First-principles data

crystal  symmetry  case  theory  remark  result
BN  F-43m  recoil event initiated on the nitrogen sublattice, 4-fold coordinated by B, 184 atoms in the cell, 0 K, knock-on direction ≈3° from [111] and 68° from an outward bond vector, B atom 4.7 Å ahead and 0.2 Å off that line, one run with recoil energy 32.6 eV  r²SCAN molecular dynamics  -  instantaneous KE of the primary recoil (t = 2.66 fs) 28.52 eV; instantaneous KE of the primary recoil (t = 3.74 fs) 25.40 eV; instantaneous KE of the primary recoil (t = 5.44 fs) 19.42 eV; instantaneous KE of the primary recoil (t = 8.01 fs) 9.95 eV; instantaneous KE of the primary recoil (t = 12.44 fs) 2.86 eV; instantaneous KE of the primary recoil (t = 18.43 fs) 3.77 eV
InP  F-43m  recoil event initiated on the phosphorus sublattice, 4-fold coordinated by In, 144 atoms in the cell, 0 K, knock-on direction ≈3° from [100] and 52° from an outward bond vector, In atom 4.5 Å ahead and 1.9 Å off that line, one run with recoil energy 10.9 eV  r²SCAN molecular dynamics  -  instantaneous KE of the primary recoil (t = 38.62 fs) 3.34 eV; instantaneous KE of the primary recoil (t = 58.64 fs) 1.21 eV; instantaneous KE of the primary recoil (t = 88.5 fs) 0.14 eV; instantaneous KE of the primary recoil (t = 130.24 fs) 0.11 eV; instantaneous KE of the primary recoil (t = 192.85 fs) 0.48 eV; instantaneous KE of the primary recoil (t = 291.98 fs) 0.15 eV
GaN  P63mc  recoil event initiated on the nitrogen sublattice, wurtzite, PKA bonded to 4 Ga, 192-atom supercell at 0 K, recoil direction [-1 0.57 0.43 0.55], 33° from the direction to a bonded neighbor, impact parameter 1.1 Å with the Ga atom 1.6 Å ahead, single trajectory at a PKA energy of 17.2 eV  r²SCAN molecular dynamics  -  instantaneous KE of the primary recoil (t = 293.11 fs) 0.04 eV; instantaneous KE of the primary recoil (t = 440.48 fs) 0.02 eV
InGaZnO4  -  recoil event initiated on the oxygen sublattice, layered Ga/Zn-ordered structure (b < a < c), PKA bonded to 1 Ga and 3 In, 182-atom supercell at 0 K, recoil along [1 -0.25 -0.31], 65° from aiming at a bonded neighbour, passing 0.7 Å from the O atom 4.5 Å ahead, one trajectory after a 13.1 eV recoil  r²SCAN molecular dynamics  may be off, as a trajectory didn't conserve energy well  instantaneous KE of the primary recoil (t = 28.23 fs) 2.44 eV; instantaneous KE of the primary recoil (t = 42.92 fs) 0.52 eV; instantaneous KE of the primary recoil (t = 63.68 fs) 0.68 eV; instantaneous KE of the primary recoil (t = 92.76 fs) 0.10 eV; instantaneous KE of the primary recoil (t = 139.69 fs) 0.09 eV; instantaneous KE of the primary recoil (t = 207.63 fs) 0.17 eV